Simulation summary

formula  symmetry  system  method  remark  result  expt.
hexagonal CaRh3Ga2(11-21) surface  P6/mmm  -  PBEsol  -  work function 4.36 eV  -
orthorhombic Ga3Al2O6(AsO4)  Pmn21  -  r2SCAN+rVV10  -  electrons' distance to the next band at their edge 1.87 eV; holes' least distance to the next band, among the states near their edge 0.00 eV; hole mass in the lightest direction 3.97 mₑ; hole mass in the heaviest direction 17.26 mₑ; distance from the holes' edge to the other spin's 0.00 eV; holes' distance to the next band at their edge 0.14 eV  -
rhombohedral ScIn2O2  R-3m  -  r2SCAN  -  volume 17.1 Å³/atom  -
hexagonal Y6Pd30Bi4H  P-6m2  without spin polarization  r2SCAN  -  volume 16.9 Å³/atom  -
orthorhombic ordered Sn0.125Si0.875  Cmcm  -  r2SCAN+rVV10  -  volume 21.4 Å³/atom  -
cubic NaZn3GaS5  P213  -  r2SCAN+rVV10  -  density 3.79 g/cm³; energy above competing phases 50 meV/atom; cohesive energy 3.45 eV/atom  -
tetragonal Nd2Ni2In  P4/mbm  -  r2SCAN  -  shear modulus 33 GPa; Young's modulus 86 GPa  -
monoclinic Li4Hg29Mn2Se32(110) surface  Cm  -  r2SCAN+rVV10  -  surface energy 0.43 J/m2  -
orthorhombic ordered Ta0.5Nb1.5In5  Amm2  -  r2SCAN  -  bulk modulus 101 GPa  -
rhombohedral Ca6Mg2Sb2Te5  R-3m  -  r2SCAN+rVV10  -  formation energy -1.57 eV/atom  -
TiV9O25  P21/m  -  r2SCAN+U  the magnetic order is undecided  largest atomic moment 0.76 μB; magnetisation 0.03 T; lead of parallel spins over the best other order 0.0 meV per magnetic atom  -
hexagonal Zr2GaN  P63/mmc  -  r2SCAN+rVV10  -  formation energy -1.31 eV/atom  -
triclinic AlTiO3  P-1  -  r2SCAN  -  computed band gap 0.44 eV  -
trigonal CsAuIn2S4  P-3m1  -  HSE06  -  computed least direct gap 2.51 eV; computed band gap with spin-orbit coupling 2.36 eV  -
trigonal Rb2Mg3Mo6O16  P-3m1  -  r2SCAN  -  volume 13.0 Å³/atom  -
monoclinic Cs3YIr2Te6  C2/m  -  r2SCAN  -  volume 33.9 Å³/atom  -
cubic CeOs2  Fd-3m  -  r2SCAN  -  computed band gap 0.00 eV  band gap = 0 eV (C15 (MgCu2 type), a metal, no gap)
hexagonal Hf3ZnC2  P63/mmc  interstitial He atom (He_i)  r2SCAN  -  binding energy of one added He atom -1.08 eV; volume that one added He atom takes up 3.6 Å³; change of the cell's net moment with one He atom added 0.00 μB  -
rhombohedral LiMgHf2B5  R-3m  -  r2SCAN  -  computed band gap 0.00 eV  -
cubic Na3TeF(110) surface  Pm-3m  -  r2SCAN  -  semilocal ionisation energy 3.19 eV; semilocal electron affinity 0.17 eV  -
cubic SrCoAs  P213  -  r2SCAN  -  volume 23.2 Å³/atom  -
ScNi4Si  Cmmm  (221) surface, no spin  PBEsol  -  surface energy 2.26 J/m2  -
NiAs-type BaO  -  -  an optimally tuned hybrid with spin-orbit coupling  -  computed band gap 4.39 eV  BaO (rocksalt, Fm-3m): band gap = 4.0 eV
hexagonal CsScO2(0001) surface  P63/mmc  -  r2SCAN  -  surface energy 0.19 J/m2  -
orthorhombic ZnMo2O4  Pmma  -  r2SCAN+U  -  bulk modulus 172 GPa  -
Ca3Sn2O7  Amm2  -  r2SCAN  -  density 4.94 g/cm³; energy above competing phases 52 meV/atom; cohesive energy 5.30 eV/atom  -
trigonal Ti3Ag2B4  P-3m1  -  r2SCAN  -  bulk modulus 162 GPa  -
triclinic NiVO4  P-1  -  r2SCAN+U  -  magnetic moment 0.00 μB/atom  -
Ti4SiB7  Pmmm  -  PBEsol  -  volume 9.0 Å³/atom  -
orthorhombic Ti2VN3  Immm  -  r2SCAN  -  bulk modulus 280 GPa  -
orthorhombic TaFeAl  Cmcm  -  r2SCAN  -  magnetic moment 0.00 μB/atom  -
Sc2O2Se  P-3m1  (01-11) surface  r2SCAN  -  ionization potential 4.91 eV  -